Simulation summary

| Crystal | Case | Method | Remark | Result |
|---|---|---|---|---|
| amorphous SiO$_{2}$ surface carrying 4.1 × 10¹⁴ OH/cm² | band of the umbrella of CH3 bonded to N (4 modes per cell) at the reacting site after the step O-H* + SiMe2(NMe2)2 → O-SiMe(NMe2)2* + CH4, computational cell 1.5 nm² in area | rev-vdW-DF2 | not checked against measurements; one small patch, and a learned potential made the glass; the product may have lower forms | IR intensity per cell from the dynamic dipole normal to the surface 0.9 km/mol |
| Si(001)-2×1 with adsorbed H on all spectator sites | band of the symmetric Si-H stretch of SiH3 bonded to Ge (one mode per cell) at the reacting site after the step Si2H6(g) → SiH3* + SiH3* (at the two atoms of one dimer (bare Si and bare Ge)), computational cell 2.4 nm² in area | PBEsol | not checked against measurements; the product may have lower forms; rough, from few k-points | sum of the two in-plane components of the infrared intensity per cell 31 km/mol |
| β-Si$_{3}$N$_{4}$(0001) with 6.0 NH$_{2}$/nm² and 6.0 NH/nm² | band of the scissor of NH2 bonded to Si (4 modes per cell) at the reacting site before the step N-H* + SiMe3(NMe2) → N-SiMe2(NMe2)* + CH4, computational cell 1.5 nm² in area | PBEsol | not checked against measurements; rough, from few k-points | sum of the two in-plane components of the infrared intensity per cell 47 km/mol |
| otherwise H-covered Ge(001)-2×1, with its top layer of Si | band of the scissor of SiH2 bonded to two Ge (one mode per cell) at the reacting site before the step Cl* + H* → HCl(g) (with both atoms from the first of two neighbouring top atoms that aren't dimerised (SiH-Cl and SiH-H); each site atom also has an outer H), computational cell 2.6 nm² in area | PBEsol | not checked against measurements | IR intensity per cell from the dynamic dipole normal to the surface 16 km/mol |